First-principles data

rhombohedral ScBi2FeO6 (R-3, rhombohedral) (at the lattice parameters of TiBi2FeO6) was studied in r2SCAN, where its magnetization M equals 0.50 μB/atom.

Within PBEsol, Sc8Ru2ZnCd (I4/mmm) (on the lattice of Sc8Ru2ZnCu) (remark: doubtful) is found to have a magnetization M of 0.13 μB/atom.

monoclinic Au7Ni2In2 (C2/m, monoclinic) (at the lattice parameters of Au7Ag2In2) was studied in r2SCAN, where its magnetization M equals 0.14 μB/atom.

VW3O8 (Immm) (-3.6% uniaxial strain along [001]) was studied in r2SCAN, where its magnetization M equals 0.06 μB/atom.